Calculations on a single Ge adatom on Ru(0001) with r2SCAN+rVV10 yield a minimum adatom–Ru distance in the ground-state adsorption geometry of 2.44 Å, an adatom height at the lowest-energy site, relative to the outermost atom of the clean surface of 1.82 Å, a q_Bader at the most stable adsorption site of 0.16 e, an adatom spin moment magnitude (Hirshfeld) at the preferred adsorption site of 0.00 Bohr magnetons and a hcp-hollow energy minus fcc-hollow energy of -0.222 eV.